{"compound": "Rb2AsCl5", "space_group": "I4mm, #107", "method": "r²SCAN+rVV10", "occupation n_4p per Rb atom": 6.0, "DOS-weighted average of E − E_VBM over occupied Rb 4p states [eV]": -9.18, "occupation n_4s per As atom": 1.9, "DOS-weighted average of E − E_VBM over occupied As 4s states [eV]": -9.26, "occupation n_4p per As atom": 2.3, "occupation n_3p per Cl atom": 5.5}
{"compound": "Pt6AgZn", "space_group": "P4/mmm, #123", "method": "r2SCAN", "plasma frequency [eV]": 5.94, "square root of the mean-square Fermi velocity [×10⁵ m/s]": 5.11, "product of resistivity and mean free path [×10⁻¹⁶ Ω m²]": 7.96, "min. plasma freq. [eV]": 5.86, "ωp,max [eV]": 6.09, "ρλ product along the best axis [×10⁻¹⁶ Ω m²]": 7.81}
{"compound": "LiUSb2S6", "space_group": "P21/c", "method": "r²SCAN+rVV10", "absolute value of the nuclear quadrupole coupling constant of antimony [MHz]": 190, "highest NQR transition frequency for Sb [MHz]": 56.6}
{"compound": "Sr2LuBiO6", "space_group": "P2_1/c, #14", "method": "HSE06", "theoretical energy band gap [eV]": 3.60}
{"compound": "CrMnAs2", "space_group": "Pmma, #51", "method": "r2SCAN", "E_f [eV/atom]": -0.42}
{"compound": "C9H13CuIN9S3", "space_group": "P-1, #2", "method": "r²SCAN+rVV10", "n-type DOS effective mass [mₑ]": 9.5, "conduction band effective density of states Nc at 300 K [per cm³]": 7.3e+20, "E_CB2 − E_CB1 [eV]": 0.00, "DOS effective mass m*_DOS (holes) [mₑ]": 18, "hole effective density of states (Nv) at 300 K [per cm³]": 1.8e+21, "energy offset between the first and second valence bands [eV]": 0.15}
{"compound": "MgCr2O2(PO4)2", "space_group": "P-1, #2", "method": "r²SCAN+U shifted to the HSE06 gap", "principal index of refraction at λ = 589 nm with vibration direction 5° from c": 1.30, "refractive index at 589 nm in a direction 46° from the a axis": 2.03, "RI at 589 nm (vibration direction 33° from b)": 2.39}
{"compound": "YMgAu2Al2", "space_group": "P-3m1, #164", "method": "r2SCAN", "bulk modulus B [GPa]": 94}
{"compound": "(BrF4)(AsF6)", "space_group": "P-1, #2", "method": "r²SCAN+rVV10", "theoretical direct gap Eg^dir [eV]": 3.95}
{"compound": "ScRhPdAl", "space_group": "F-43m, #216", "method": "r2SCAN", "N_3d(EF) of Sc in states/(eV·Sc atom)": 0.52, "N_4d(EF) of Rh in states/(eV·Rh atom)": 0.62, "N_4d(EF) of Pd in states/(eV·Pd atom)": 0.35, "N_3p(EF) of Al in states/(eV·Al atom)": 0.52}
{"compound": "Sr3Sc2HfAs6", "space_group": "C2/m", "method": "r²SCAN+rVV10", "N(EF) [per eV per atom]": 0.40}
{"compound": "YAg6Zn6", "space_group": "Immm, #71", "method": "r2SCAN", "N_4d(EF) of Y in states/(eV·Y atom)": 1.23, "N_4d(EF) of Ag in states/(eV·Ag atom)": 0.048, "N_3d(EF) of Zn in states/(eV·Zn atom)": 0.007}
{"compound": "Bi2MgHfO6", "space_group": "R3", "method": "r2SCAN", "bandgap pressure coefficient αP [meV/GPa]": -0.5, "theoretical slope of Eg versus the natural logarithm of volume [eV]": 0.05, "theoretical derivative of the smallest direct gap with respect to ln V [eV]": 1.83, "bulk modulus B [GPa]": 83.8}
{"compound": "YZn2", "space_group": "Fd-3m", "method": "r2SCAN", "imaginary part of the interband dielectric function at 0.5 eV": 66, "imaginary part of the interband dielectric function at 0.75 eV": 79, "imaginary part of the interband dielectric function at 1 eV": 62, "imaginary part of the interband dielectric function at 1.25 eV": 30, "imaginary part of the interband dielectric function at 1.5 eV": 23, "imaginary part of the interband dielectric function at 2 eV": 13}
{"compound": "C11H9N3O4", "space_group": "P2_1/m, #11", "method": "r²SCAN+rVV10", "elastic stiffness constant C44 [GPa]": 1.3, "elastic stiffness constant C55 [GPa]": 39.9, "elastic stiffness constant C66 [GPa]": 0.9, "elastic stiffness constant C15 [GPa]": -30.3, "elastic stiffness constant C25 [GPa]": 2.9, "elastic stiffness constant C35 [GPa]": -40.2}
{"compound": "Ca3Rh3Zn", "space_group": "Cmcm", "method": "r2SCAN", "shortest Rh–Zn distance [Å]": 2.53, "nearest-neighbour spacing d(Rh–Rh) [Å]": 2.55, "shortest Ca–Rh distance [Å]": 2.95}
{"compound": "SiTeCl", "space_group": "C2/m, #12", "method": "r²SCAN+rVV10", "me* [mₑ]": 0.56}
{"compound": "Na4HgSb2", "space_group": "R-3m, #166", "method": "r²SCAN+rVV10", "E_f [eV/atom]": -0.44}
{"compound": "Sc8Sn2Te", "space_group": "C2/m, #12", "method": "r2SCAN", "occupation n_5s per Te atom": 1.7, "tellurium 5s band centre (filled states only, Fermi level at zero) [eV]": -12.93, "occupation n_5p per Te atom": 4.6, "tellurium 5p band centre (filled states only, Fermi level at zero) [eV]": -4.71}
{"compound": "Mg3CoRh2Sn3", "space_group": "P-62m, #189", "method": "r2SCAN", "magnetization [T]": 0.056, "DOS spin polarization at EF [%]": -10}
{"compound": "Ag3Ti3S8", "space_group": "R-3m", "method": "r2SCAN", "plasma frequency [eV]": 1.75, "square root of the mean-square Fermi velocity [×10⁵ m/s]": 2.70, "product of resistivity and mean free path [×10⁻¹⁶ Ω m²]": 46.3, "min. plasma freq. [eV]": 1.48, "ωp,max [eV]": 2.18, "ρλ product along the best axis [×10⁻¹⁶ Ω m²]": 32.2}
{"compound": "YScIr", "space_group": "Pnma, #62", "method": "r2SCAN", "E_f [eV/atom]": -0.85}
{"compound": "CsRe(PO4)2", "space_group": "P-3", "method": "r2SCAN", "n-type DOS effective mass [mₑ]": 3.8, "conduction band effective density of states Nc at 300 K [per cm³]": 1.9e+20, "CB1–CB2 separation within the CBM spin channel [eV]": 0.71, "mh* [mₑ]": 8.3, "DOS effective mass m*_DOS (holes) [mₑ]": 8.4, "hole effective density of states (Nv) at 300 K [per cm³]": 6.1e+20}
{"compound": "NiGeTaO6", "space_group": "P4_2nm, #102", "method": "r²SCAN+U", "opposite-spin valence band edge below the VBM [eV]": 0.04, "onset of opposite-spin states above the bottom of the conduction band [eV]": 2.00}
{"compound": "Ca2LaIn", "space_group": "P4/mmm, #123", "method": "r2SCAN", "bulk modulus B [GPa]": 32}
{"compound": "C12H18O7", "space_group": "P-1, #2", "method": "r²SCAN+rVV10", "shortest C–H distance [Å]": 1.09, "shortest C–O distance [Å]": 1.19, "nearest-neighbour spacing d(C–C) [Å]": 1.52}
{"compound": "Co3MnO8", "space_group": "R-3m, #166", "method": "r²SCAN+U+rVV10", "electric field gradient (EFG) Vzz at cobalt nuclei [×10²¹ V/m²]": 13.0, "EFG asymmetry parameter η at the Co site": 0.41, "absolute value of the nuclear quadrupole coupling constant of cobalt [MHz]": 132, "highest NQR transition frequency for Co [MHz]": 27.8, "electric field gradient (EFG) Vzz at manganese nuclei [×10²¹ V/m²]": 2.39, "EFG asymmetry parameter η at the Mn site": 0.27}
{"compound": "Fr3La(AsO4)2", "space_group": "P-3m1, #164", "method": "HSE06", "theoretical direct gap Eg^dir [eV]": 5.52, "theoretical Eg (with SOC) [eV]": 5.48, "theoretical minimum direct band gap with spin-orbit coupling [eV]": 5.48}
{"compound": "La4SiO2", "space_group": "Cmcm", "method": "r2SCAN", "bulk modulus B [GPa]": 81}
{"compound": "BaAg2GeSe2S2", "space_group": "C2, #5", "method": "r²SCAN+rVV10", "Pugh's ductility index (B/G)": 2.51, "vl [km s⁻¹]": 3.54, "transverse elastic wave velocity vt [km s⁻¹]": 1.80, "average speed of sound [km s⁻¹]": 2.02, "θD [K]": 206, "lower limit of lattice thermal conductivity [W/m-K]": 0.47}
{"compound": "Ba3In2MoO9", "space_group": "Immm, #71", "method": "r2SCAN", "n-type DOS effective mass [mₑ]": 4.1, "conduction band effective density of states Nc at 300 K [per cm³]": 2.1e+20, "E_CB2 − E_CB1 [eV]": 0.02, "mh* [mₑ]": 1.3, "DOS effective mass m*_DOS (holes) [mₑ]": 3.2, "hole effective density of states (Nv) at 300 K [per cm³]": 1.4e+20}
{"compound": "YSeF", "space_group": "P21/m", "method": "r2SCAN", "bandgap pressure coefficient αP [meV/GPa]": -11.3, "theoretical slope of Eg versus the natural logarithm of volume [eV]": 0.83, "theoretical derivative of the smallest direct gap with respect to ln V [eV]": 0.83, "bulk modulus B [GPa]": 73.8}